L12 DyAl3, (111) surface plane, thickness t = 4.9 Å | SevenNet-l3i5 (machine-learned potential) | surface formation energy 1.02 J/m²
Sc5PSe4 in I4/m, (100) surface plane, thickness t = 4.3 Å | HSE03 | calculated VBM–CBM gap 0.00 eV